Formula & Symmetry & System & Method & Remark & Result \\
\hline
SiHI2* → SiHI* + I* on the Si-terminated NiSi2(111) surface & - & - & r2SCAN+rVV10//rev-vdW-DF2 & not checked against measurements & reaction energy at infinite separation of the adsorbed species -0.13 eV \\
the aqueous reaction Br2 + Ga(OH)2(PH2)(H2O) → PH2Br + GaBr(OH)2(H2O) & - & undissociated molecules at 1 mol/L in pure water, no explicit solvent & ωB97M-V/C-PCM//B3LYP-D4 & checked against only a few measurements & Gibbs free energy of reaction at 25 °C -205.3 kJ mol⁻¹ \\
a-In–Ga–Zn–O with cation ratio In:Ga:Zn = 1:1:4 & - & 48 Zn atoms, non-defective cell, melt-quench realization 2 & r2SCAN meta-GGA & not checked against measurements; a learned potential made the glass & average initial-state Zn 1s binding energy shift of the 42 atoms coordinated by 4 O, relative to the average over all Zn atoms 0.02 eV; average initial-state Zn 1s binding energy shift of the 6 atoms coordinated by 5 O, relative to the average over all Zn atoms -0.13 eV \\
gallium zinc oxide (amorphous, 5 Ga per 1 Zn) & - & O atom (bonded to 3 Ga; 2.95 Å from the defect) at an O vacancy holding one H (charge -1; as H on metal; the missing O was bonded to 3 Ga; nearest metals Ga at 1.5 Å, Ga at 1.7 Å, Ga at 2.1 Å, Ga at 3.2 Å and Ga at 3.4 Å) & HSE06 on r2SCAN geometries & such values missed their lab check; a learned potential made the glass; metals trap two of the electrons, and in HSE06 such forms are almost never as stable as charge +1 & electric quadrupole coupling constant C_Q of the O-17 nucleus 6.34 MHz \\
a shorted capacitor of tetragonal (P4mm) BaTiO3 (001) between TiC(001) electrodes & - & 16 cation planes thick, ending in TiO2 below and BaO above, rock-salt TiC strained to fit the film, abrupt single-domain model & r2SCAN+rVV10 & not checked against measurements & minimum principal strain of the electrode matched to the film (tensile positive) -8.2 %; electrode ε1 (higher principal value, matched to film, tensile +) -8.2 % \\
a-In–Ga–Zn–O with cation ratio In:Ga:Zn = 5:1:6 & - & In atom (bonded to 5 O; 3.47 Å from the defect) at interstitial H (charge -1; as a hydroxyl; nearest metals In at 2.2 Å, Zn at 2.4 Å, Zn at 2.5 Å, In at 2.5 Å and In at 2.9 Å) & HSE06 on r2SCAN geometries & such values missed their lab check, which had only other elements; a learned potential made the glass; metals trap two of the electrons, and in HSE06 such forms are almost never as stable as charge +1; includes a lasting rearrangement of the glass & C_Q (e²qQ/h) of ¹¹⁵In 105 MHz \\
solid Ir & Fm-3m & etch reaction Ir(s) + Hhfac(g) → Ir(hfac)(g) + 0.5 H2(g) & RPBE//r2SCAN+rVV10 & only r2SCAN+rVV10 has a lab check's verdict & overall reaction energy per atom removed 4.80 eV \\
B2GaIr5Mg2 & P4/mbm, No. 127 & relaxed using the r2SCAN functional & HSE06 hybrid DFT & - & ρλ along the a axis at constant λ 23.3 ×10⁻¹⁶ Ω m²; ρ₀λ product along c (constant mean free path approximation) 12.7 ×10⁻¹⁶ Ω m²; ρλ product (constant mean free path, from the direction-averaged conductivity) 18.2 ×10⁻¹⁶ Ω m² \\
Cu at the (10-12)[1-210] symmetric tilt grain boundary of hcp Ru & - & segregation site: most compressed Ru, boundary area per solute atom = 0.69 nm² & r2SCAN meta-GGA & this method missed its lab check & ΔE_seg (bulk Ru substitutional reference, negative = exothermic segregation) -0.57 eV \\
clean GaAs(110) & - & C atom (bonded to O and 2 C; one of 2 alike) of intact adsorbed acetylacetone (enol), θ = 0.74 nm⁻² & HSE06 ΔSCF on r2SCAN+rVV10 geometries & its lab check passed, but had no case like this; less sure, as electrons probably drifted into a level that the hole pulls down & C 1s XPS peak position on a binding-energy scale zeroed at the adsorbate-free surface's vacuum level and calibrated with one measured line 292.22 eV \\
gaseous WSCl4 & - & name: tetrachlorosulfidotungsten & PBE0-D3(BJ)//ωB97X-D3(BJ) & not checked against measurements & adiabatic ionization energy 9.80 eV; EA_vert 3.18 eV; adiabatic electron affinity 3.36 eV; VDE of the anion 3.55 eV \\
gaseous AlMe2(NMe3) & - & name: dimethyl(trimethylamine)aluminium & ωB97M-V without VV10//ωB97X-D3(BJ) & - & magnitude of the dipole moment 5.00 D \\
elementary step CH2* + * → CH* + H* on W(110) & - & - & optB88-vdW//rev-vdW-DF2 & the same calculation in rev-vdW-DF2 missed its lab check & intrinsic activation energy of the surface step, from the adsorbed reactant 0.22 eV \\
[Cr(C2H6O7P2)(H2O)4]⁺ dissolved in water & - & octahedral, quartet, ligand bound by 2 phosphoryl O, protonated at alcohol O and phosphoryl O ×2; ligand, in any protonation state: 1-hydroxyethane-1,1-diphosphonate & B3LYP-D4/C-PCM with 12 explicit outer waters & - & average Cr–O(phosphoryl) bond length 1.951 angstrom; average Cr–OH₂ bond length 2.010 angstrom; count of donated hydrogen bonds to outer-sphere water 10; H-bond count with outer waters (solute as acceptor) 7 \\
N vacancy at the 180° domain wall on (21-30) in wurtzite AlN & - & IDB* domain wall, kink-to-kink distance 2½ cells, step carried by the kinks already present, charge state q = +3, planar defect density of 1 per 82 Å² of wall & HSE06 on r2SCAN+rVV10 geometries & not checked against measurements; uncorrected for its images' field, which can attract the wall & defect–wall interaction energy, with attraction counted as positive 0.509 eV; abs(ΔE) between the two domains 0.000 eV \\
single Ar atom on a pristine freestanding 1H-MoS2 monolayer & - & - & r2SCAN+rVV10 & - & zero-point contribution to the permeation TS energy with respect to the isolated gas-phase species 0.060 eV \\
aqueous [Cr(NO3)(H2O)5]²⁺ & - & octahedral, quartet, ligand bound by 1 O; ligand, in any protonation state: nitrate & B3LYP-D4/C-PCM with 12 explicit outer waters & - & avg. d(Cr–O_ligand) 1.997 angstrom; average Cr–OH₂ bond length 2.002 angstrom; count of donated hydrogen bonds to outer-sphere water 9; H-bond count with outer waters (solute as acceptor) 3 \\
reaction Ir(C2H4)2⁺(g) → Ir(C2H4)⁺(g) + C2H4(g) & - & - & ωB97M-V//ωB97X-D3(BJ) & not checked against measurements; a ground state's spin is unsure; the ion may have a lower form & dissociation energy at 0 K 2.09 eV \\
CH3CH2CH3 adsorbed on Al/Co-terminated CoAl(110) & - & - & rev-vdW-DF2 & - & C-C bond length of the adsorbed species 1.52 angstrom \\
PbZrO3 & Pbam & Er on Zr's site, with the pure elements as reservoirs & r2SCAN with HSE06 band edges & the guest's 4f shell is frozen; not checked against measurements & formation energy for EF in the middle of the band gap 0.98 eV; thermodynamically stable charge state at EF = E_VBM + Eg/2 -1 e \\
wurtzite GaN with Ca on 12.5% of the cation sites and Hf on 12.5% of the cation sites & - & stress-free, one quasi-random Ga36Ca6Hf6N48 cell & r2SCAN+rVV10 & - & mean Bader charge on Ga atoms 1.64 e; mean Bader charge on Hf atoms 2.32 e; mean Bader charge on Ca atoms 1.45 e; mean Bader charge on N atoms -1.70 e \\
an isolated pair of neutral Li and Hf atoms & - & lowest electronic state found & scalar-relativistic r2SCAN & - & ΔE from the lowest to the next-lowest electronic configuration found at R = 0.6 Å 0.55 eV; ΔE from the lowest to the next-lowest electronic configuration found at R = 0.7 Å 0.79 eV; ΔE from the lowest to the next-lowest electronic configuration found at R = 0.8 Å 0.86 eV; ΔE from the lowest to the next-lowest electronic configuration found at R = 0.9 Å 0.83 eV; ΔE from the lowest to the next-lowest electronic configuration found at R = 1 Å 0.75 eV; ΔE from the lowest to the next-lowest electronic configuration found at R = 1.1 Å 0.65 eV \\
Co on Pd's site in free-standing monolayer PdSe2 (pentagonal) & - & - & HSE06 hybrid DFT & such sites, shapes and spins missed their lab check & net spin polarization N_↑ − N_↓ in the +1 charge state 2 μ_B; distance from Co to the nearest Se atom, charge state q = +1 2.41 angstrom; atomic charge of Co by Bader partitioning, total charge +1 0.80 e; net spin polarization N_↑ − N_↓ in the 0 charge state 1 μ_B; distance from Co to the nearest Se atom, charge state q = 0 2.35 angstrom; atomic charge of Co by Bader partitioning, total charge 0 0.61 e \\
reaction Mo((CH3)3CN)2(N(CH3)2)N* + H* → Mo((CH3)3CN)2N* + HN(CH3)2* on Mo/N-terminated β-Mo2N(001) & - & - & rev-vdW-DF2 & the program warned about an electronic state & stretched Mo-N bond length in the TS geometry (bond breaking) 2.55 angstrom; N-H bond length in the transition state (forming bond) 1.36 angstrom; transition-state imaginary-mode wavenumber with immobile slab atoms, sign dropped 1114 cm^-1; net atomic Bader charges summed over the adsorbate in the transition state -1.65 e; ZPE(TS) − ZPE(reactant state) 0.04 eV \\
C2H2 on fluorinated m-HfO2(-111), surface F density 18.3 × 10¹⁴ cm⁻² & - & undissociated, 0.76 molecules/nm² & r2SCAN+rVV10 & not checked against measurements; the surface is metastable, as it has a lower form & adsorption energy, negative when adsorption is favourable -0.39 eV \\
perovskite polymorph of LaInO3 & - & stress-free Pnma structure, pseudocubic axes a ≤ b ≤ c, single domain, 0 K, constant strain & DFT (PBEsol) & not checked against measurements & a-axis large-signal dielectric constant κ for a ±1 MV/cm field swing 31.2; field-induced polarization along a at 1 MV/cm 2.68 μC cm⁻²; energy stored per unit volume at 1 MV/cm in the a direction 1.35 J/cm³ \\
gas-phase reaction Cu(hfac)(thf) → Cu(hfac) + THF & - & hfac: hexafluoroacetylacetonato, thf: tetrahydrofuran & a collision-limit estimate on PBE0-D3(BJ) & not checked against measurements & log₁₀ of the upper-bound high-pressure-limit rate coefficient in s⁻¹ at 200 °C 6.7; log₁₀ of the upper-bound high-pressure-limit rate coefficient in s⁻¹ at 300 °C 8.8; log₁₀ of the upper-bound high-pressure-limit rate coefficient in s⁻¹ at 400 °C 10.2 \\
α-cristobalite SiO2(101) with 4.9 single silanols per nm² & - & reaction O-SiHCl2* + NH3 → O-SiHCl(NH2)* + HCl (co-reactant's ligand exchange; following O-H* + SiHCl3 → O-SiHCl2* + HCl; the grafted Si is bonded to one O of the surface), 1.63 nm² cell & ωB97M-V//r2SCAN+rVV10 with a CCSD(T) cluster correction & not checked against measurements & E_ads before reaction (negative = bound) -0.62 eV; reaction energy ΔE, separated reactants → separated products 0.18 eV; pre-desorption reaction energy, from separated reactants to adsorbed products -0.25 eV; energy of desorption of the gaseous product 0.43 eV \\
gas-phase reaction InEt2 → InEt + Et & - & - & r2SCAN-D4//PBE0-D3(BJ) & not checked against measurements & bond dissociation energy at 298 K (as an enthalpy) 90.7 kJ mol⁻¹ \\
elemental silicon & - & interstitial Zn, q = +1, S = 1/2, n_def = 1 × 10²⁰ cm⁻³, no scattering by free electrons or holes & PBEsol (partly with r2SCAN force constants) + T-matrix and Boltzmann transport & the same calculation in r2SCAN missed its lab check on dopants that give free carriers; leaves out scattering by the defect's spin or reorientation & κph at T = 200 K 95.1 W/m-K; κph at T = 400 K 50.5 W/m-K; κph at T = 600 K 35.2 W/m-K \\
gaseous GaCl3(NMe3)⁻ & - & doublet, anion of: trichloro(trimethylamine)gallium & ωB97X-D3(BJ) & - & zero-point vibrational energy 3.456 eV \\
amorphous In-Ga-Zn oxide (In:Ga:Zn = 4:1:1) & - & In atom (bonded to 5 O; 3.70 Å from the defect) at interstitial H (charge -1; as a hydroxyl; nearest metals Ga at 2.5 Å, In at 2.6 Å, In at 2.7 Å, Ga at 2.8 Å and In at 3.1 Å) & HSE06 on r2SCAN geometries & such values missed their lab check, which had only other elements; a learned potential made the glass; metals trap two of the electrons, and in HSE06 such forms are almost never as stable as charge +1; includes a lasting rearrangement of the glass & C_Q (e²qQ/h) of ¹¹⁵In 383 MHz \\